Compound, Symmetry, Functional, Remark, Magnetic moment [μ_B/atom]
ZrNb3Fe8, I-42d, DFT-r2SCAN, -, 1.39
trigonal Y2GaP3, P3m1, r2SCAN+rVV10, -, 0.00
In2S, P63/mmc, r2SCAN+rVV10, -, 0.00
NiAl3O4(OH)4, Pmn21, r2SCAN+U, -, 0.06
trigonal PbSnMoO6, P3, DFT-r2SCAN, -, 0.00
tetragonal Ag3AlGe2, P-4m2, DFT-r2SCAN, -, 0.00
orthorhombic CoGa2TiO6, Ibca, r2SCAN+U, -, 0.00
hexagonal Ba2FeCrO5, P63/mmc, r2SCAN+U, -, 0.00
monoclinic MgV6O15, Cm, DFT-r2SCAN, the magnetic order is undecided, 0.09
CoZn2In, P-421m, DFT-r2SCAN, -, 0.25
trigonal BeV2O6, P3212, DFT-HSE06, -, 0.00
monoclinic Ba2Ir2S5, P21/m, DFT-r2SCAN, -, 0.00